Simulation summary

Within r2SCAN meta-GGA, CsV2SbO8 (P21/c) is found to have a net magnetic moment of 0.00 μB per atom.

Within HSE06 hybrid DFT, layered LiRhO2 is found to have a calculated least direct gap of 3.39 eV.

Within r2SCAN meta-GGA, AcSnGe (Cmcm) is found to have a net magnetic moment of 0.00 μB per atom.

Li6TiSi2O9 (Cmc21) was studied in HSE06 hybrid DFT, where its calculated band gap equals 5.39 eV.